Computed values

crystal & symmetry & method & density of electronic states g(E) within roughly 0.4 eV on either side of the Fermi level [states/eV per atom] & spin polarisation near the Fermi level [%] & largest single-site spin moment (m$_{max}$) [μB] \\
\hline
Sr$_3$HfFeRuO$_9$ & P3m1 & mBEEF & 0.193 & -96.58 & 1.665 \\